Calculated properties

| formula | symmetry | functional | remark | highest phonon wavenumber at q = 0 (without LO–TO splitting) [cm⁻¹] |
|---|---|---|---|---|
| La2CBr2 | R-3m | r²SCAN+rVV10 | without LO-TO splitting | 441 |
| Li4ScTeBr5 | C2/m | r²SCAN | without LO-TO splitting | 306 |
| CrMn2P12 | C2/c | r²SCAN | without LO-TO splitting | 531 |
| Hg2Ta2O7 | Fd-3m | r²SCAN | without LO-TO splitting | 904 |
| LiPO3 | R-3 | r²SCAN+rVV10 | without LO-TO splitting | 1279 |
| Tl2GeI4 | P21212 | r²SCAN+rVV10 | without LO-TO splitting | 150 |
| perovskite KCuF3 | I4/mcm | PBEsol+U | without LO-TO splitting | 538 |
| Sn3SeS2 | P21/c | r²SCAN | without LO-TO splitting | 283 |
| YCuS2 | P21/c | r²SCAN+rVV10 | without LO-TO splitting | 327 |
| K3NaMo2O8 | P-3m1 | HSE | without LO-TO splitting | 955 |
| TaO2(ClO2) | C2/m | r²SCAN+rVV10 | without LO-TO splitting | 998 |
| Li2MgGeO4 | P2/c | r²SCAN | without LO-TO splitting | 704 |
| Pb6Sb6S17 | P21212 | r²SCAN | without LO-TO splitting | 454 |
| TlAgSe | F-43m | r²SCAN+rVV10 | without LO-TO splitting | 93 |
| LiMgVO4 | Imma | r²SCAN | without LO-TO splitting | 862 |
| Zr2VO5(PO4) | Aem2 | GGA-PBEsol | without LO-TO splitting | 1197 |